Calculated properties

1. ZrSi2C3 in Pmm2: DFT-r2SCAN hole effective mass mh* harmonically averaged over directions 0.888 m0
2. BaSrCa2As2O in I4mm: DFT-r2SCAN hole effective mass mh* harmonically averaged over directions 0.324 m0
3. K2Au2ICl3 in Cm: DFT-HSE06 hole effective mass mh* harmonically averaged over directions 2.583 m0
4. VIrGe in F-43m: DFT-r2SCAN hole effective mass mh* harmonically averaged over directions 0.808 m0, Voigt–Reuss–Hill shear modulus 75.43 GPa, Hill Young's modulus EH 201.7 GPa, elastic stiffness c11 277.6 GPa, elastic stiffness c12 170.8 GPa